{"compound": "MgAgAl", "space_group": "Cmcm", "method": "r²SCAN", "formation energy [eV/atom]": -0.1}